Crystal	System	Method	Remark	Smallest-magnitude principal value of the ²³Na hyperfine tensor [MHz]	Intermediate-magnitude principal value of the ²³Na hyperfine tensor [MHz]	²³Na HFC principal value Ai (largest in magnitude) [MHz]
tetragonal TiSrO3	sodium–sodium defect pair (Na_Sr–Na_Sr), charge -1, spin 1/2, about C1 symmetry, nucleus: Na with 11 O at 2.60 to 2.97 Å, part of the defect, 6.19 Å from the atom with the most spin	DFT-HSE06	this charge is never the stable one; some of the distortion may be the host's own; the isotropic part lacks core polarization	-0.06	-0.10	0.16